Simulation summary

When Sr4Ca6PdIr3 (space group P1) is calculated with SOGGA11 (remark: doubtful: it includes the strain energy of another functional's geometry), the E_mix (ref. Sr2Ca3Ir2 and Sr2Ca3Pd2, both C2/m) is -10.60 meV atom⁻¹.